DFT results

## reaction Co(NO)* → Co* + NO* on Si-terminated CoSi2(111) precovered with 2.7 Co per nm², surface cell area 1.12 nm²
r2SCAN+rVV10//rev-vdW-DF2 results
remark: the same calculation in rev-vdW-DF2 missed its lab check on clean surfaces' barriers; the program warned about an electronic state
transition-state energy relative to that on the clean surface, both referenced to the gas phase: 0.77 eV

## the reaction Si2H6* + I* → SiH3SiH2* + HI* on Si-terminated TaSi2(10-12) precovered with 6.5 I per nm², 1.53 nm² cell
optB88-vdW//rev-vdW-DF2 results
remark: the same calculation in rev-vdW-DF2 missed its lab check on clean surfaces' barriers; the barrier may be too high, as the path starts above the reactants' lowest state; the surface itself rearranges; the layer rearranges into a higher form than its reference, and a lower one may exist; the search may have missed a lower arrangement of the layer; the clean surface was searched harder than the layer; only an estimate, as no saddle converged; it binds differently on the clean surface
transition-state energy relative to that on the clean surface, both referenced to the gas phase: 3.91 eV

## surface reaction HCOOH_ads → CHOH_ads + O_ads on Mo(110) with 8.9 × 10¹⁴ cm⁻² of preadsorbed Cl, surface cell area 1.12 nm²
RPBE//rev-vdW-DF2 results
remark: the layer rearranges into a higher form than its reference, and a lower one may exist; it binds differently on the clean surface
transition-state energy relative to that on the clean surface, both referenced to the gas phase: 1.98 eV

## TiSi₂(111) surface reaction TiF₄* → TiF₃* + F* (C54 structure, Si-terminated slab, 17.6 at./nm² of preadsorbed Ti), surface cell area 1.36 nm²
optB88-vdW//rev-vdW-DF2 results
remark: the same calculation in rev-vdW-DF2 missed its lab check on clean surfaces' barriers; the saddle has no imaginary mode on a rigid slab; it binds differently on the clean surface
transition-state energy relative to that on the clean surface, both referenced to the gas phase: -4.43 eV

## the reaction Ir(EtCp)(cod)* → Ir(cyclo[C(CHCH3)CHCHCHCH])(cod)* + H* on Ir(111) precovered with 7.4 O per nm², 1.61 nm² cell, cod: 1,5-cyclooctadiene
optB88-vdW//rev-vdW-DF2 results
remark: the same calculation in rev-vdW-DF2 missed its lab check on clean surfaces' barriers; it binds differently on the clean surface
transition-state energy relative to that on the clean surface, both referenced to the gas phase: 0.48 eV

## reaction RhCp(CO)2* + O* → Rh(cyclo[CCHCHCHCH])(CO)2* + OH* on Rh(111) precovered with 5.1 O per nm², surface cell area 1.57 nm²
RPBE//rev-vdW-DF2 results
remark: the clean surface's cell may differ in width; it binds differently on the clean surface
transition-state energy relative to that on the clean surface, both referenced to the gas phase: 1.82 eV

## reaction Ru(acac)2(CO)2* → Ru(acac)2(CO)* + CO* on Al-terminated RuAl(100) precovered with 1.9 acac per nm², 1.61 nm² cell, acac: acetylacetonate
RPBE//rev-vdW-DF2 results
remark: the barrier may be too high, as the path starts above the reactants' lowest state; the saddle has no imaginary mode on a rigid slab; the clean surface was searched harder than the layer; it binds differently on the clean surface
transition-state energy relative to that on the clean surface, both referenced to the gas phase: 1.23 eV

## reaction Ru(chd)(CO)3* → Ru(CO)3* + chd* on Ru(0001) precovered with 7.5 O per nm², 1.59 nm² cell, chd: 1,3-cyclohexadiene
r2SCAN+rVV10//rev-vdW-DF2 results
remark: the same calculation in rev-vdW-DF2 missed its lab check on clean surfaces' barriers; only an estimate, as no saddle converged; the clean surface's value is doubtful
transition-state energy relative to that on the clean surface, both referenced to the gas phase: 2.47 eV